Compound & Symmetry & System & Method & Strain energy [meV per atom] & Uniaxial stress σ (positive in tension) [GPa] \\
\hline
MgY2F8 & C2/m & +1.5% uniaxial strain along [010] & DFT (PBEsol) & 1.595 & 2.638 \\